{"formula": "amorphous SiO₂ with 4.1×10¹⁴ OH/cm²", "case": "reaction O-[C4H12NSi]* + Hf(NMe2)4 → O-Hf(NMe2)3* + [C4H12NSi]NMe2 (Hf(NMe2)4 = tetrakis(dimethylamido)hafnium) at a full inhibitor layer of bis(dimethylamino)dimethylsilane (bound by SiMe2(NMe2)2 + H* → SiC4H12N* + C2H7N; 2.1 per nm²), less one molecule per cell,, 1.45 nm² cell", "xc": "r²SCAN+rVV10", "remark": "one patch of a glass that a learned potential made; the reference layer relaxed to a lower form; the slab has a lower form", "interatomic distance between the reacting silicon and nitrogen atoms at the transition state [Å]": 2.23, "interatomic distance between the reacting hafnium and oxygen atoms at the transition state [Å]": 2.98, "interatomic distance between the reacting silicon and oxygen atoms at the transition state [Å]": 1.76, "interatomic distance between the reacting hafnium and nitrogen atoms at the transition state [Å]": 2.22}
{"formula": "β-Si3N4(0001) with 6.0 OH and 6.0 NH per nm²", "case": "reaction O-[C3H9Si]* + Hf(NMe2)4 → O-Hf(NMe2)3* + [C3H9Si]NMe2 (Hf(NMe2)4 = tetrakis(dimethylamido)hafnium) at a full inhibitor layer of (dimethylamino)trimethylsilane (bound by SiMe3(NMe2) + H* → SiC3H9* + C2H7N; 2.0 per nm²), less one molecule per cell,, 1.50 nm² cell", "xc": "r²SCAN+rVV10", "remark": "an unconfirmed saddle; the slab has a lower form", "interatomic distance between the reacting silicon and nitrogen atoms at the transition state [Å]": 1.91, "interatomic distance between the reacting hafnium and oxygen atoms at the transition state [Å]": 4.05, "interatomic distance between the reacting silicon and oxygen atoms at the transition state [Å]": 2.15, "interatomic distance between the reacting hafnium and nitrogen atoms at the transition state [Å]": 2.22}